Computed values

## pristine TiN(100), ordered monolayer of the alcohol C12H26O (R-OH → RO* + ½ H2, R = dodecyl), 3.74 molecules per nm², 1 per cell
rev-vdW-DF2 results
no. of gauche bonds in tails: 0 per cell
average number of molecule–surface bonds: 1 per molecule
adsorbate–surface O–Ti bond length: 1.84 angstrom

## ligand dissociation Al(acac)(CH3)2* → Al(acac)(CH3)* + CH3* on the Mo(321) surface, acac: acetylacetonate
harmonic transition-state theory on RPBE//rev-vdW-DF2 results
log10 of the forward rate constant in s⁻¹ at 200 °C: 12.9
log10 of the forward rate constant in s⁻¹ at 300 °C: 13.1
log10 of the forward rate constant in s⁻¹ at 400 °C: 13.1
log10 of the reverse rate coefficient in s⁻¹ per surface site at 300 °C, for unit coverages of the reacting species: 8.7
log₁₀ of the surface reaction probability per collision from the gas phase at 300 °C: 0.0

## near-interface V_As in a pseudomorphic Al0.25Ga0.75As/GaAs(001) heterostructure, 3.5 Å into the GaAs from interface 1, at a site bonded to 4 Ga
HSE06 hybrid DFT results
remark: one site in one model; a metastable level; the defect moves or rebonds away from this site; not converged with the cell's size; this method missed its lab check; includes rebonding
defect transition level above the valence band of GaAs for charge -1 → -2, without lattice relaxation after the transition: 1.61 eV
lattice relaxation energy following the vertical -1 → -2 transition: 0.42 eV
defect transition level above the valence band of GaAs for charge -2 → -1, without lattice relaxation after the transition: 0.39 eV
lattice relaxation energy following the vertical -2 → -1 transition: 0.80 eV
offset ΔQ of the potential energy minima in the configuration coordinate diagram, -1/-2: 19.0 amu^½ Å

## N_O point defect close to the interface of amorphous Al2O3 on amorphous InGaZnO4, 1.4 Å into the amorphous Al2O3 from interface 2, at a site bonded to 3 Al
HSE06 hybrid DFT results
remark: one site in one model; includes a wider rearrangement of the stack; not converged with the cell's size; this method missed its lab check
effective correlation energy U for defect charge q = +2: -0.69 eV

## wurtzite GaN (P6_3mc), substitutional Ir on the Ga site (IrGa), charge 0, spin 1, about Cs symmetry, nucleus: Ga with 4 N at 1.93 to 1.95 Å, 3.15 Å from the atom with the most spin, mean of 2 alike
r2SCAN on HSE06 geometries results
⁶⁹Ga nuclear quadrupole coupling eQV_zz/h: -5.67 MHz
spin density integrated over the atom's Voronoi cell: 0.017 electrons

## α-cristobalite SiO2(101) with a single-silanol surface concentration of 4.9 × 10¹⁴ cm⁻², reaction Y-O-H* + LaCp3 → Y-O-La(C5H5)2* + CpH (next cycle's ligand exchange; following O-H* + YCp3 → O-Y(C5H5)2* + CpH and then O-Y(C5H5)2* + H2O → O-Y(C5H5)(OH)* + CpH and then O-Y(C5H5)(OH)* + H2O → O-Y(OH)2* + CpH; the grafted Y is bonded to three O and one OH of the surface), 1.63 nm² cell
r2SCAN+rVV10 results
remark: a surface group had already gained or lost an atom, unlike in the equation; the starting fragment isn't quite the equation's
zero-point energy correction to the activation barrier from the adsorbed state: -0.09 eV
ΔZPE (separated reactants → transition state): -0.07 eV
zero-point correction to the adsorption energy of the unreacted molecule: 0.01 eV
reaction zero-point energy change ΔZPE (infinitely separated reactants to infinitely separated products): 0.01 eV

## F-43m ZnTe host with copper incorporated at 3.12% of the zinc lattice positions (5.6×10²⁰ cm⁻³), periodic array of neutral dopants, at the undoped r2SCAN+rVV10 lattice, no spin-orbit coupling
r2SCAN meta-GGA results
remark: the same calculation in HSE06 missed its lab check
blue shift of the absorption edge: 0.162 eV
hole optical effective mass: 0.566 m₀
Drude plasma frequency: 1.16 eV

## RuCp2 adsorbed on bare GaP(110), coverage 0.80 per nm², intact
ωB97M-V//r2SCAN+rVV10 results
remark: the same calculation in r2SCAN+rVV10 missed its lab check
adsorption energy E_ads (negative = exothermic): -0.75 eV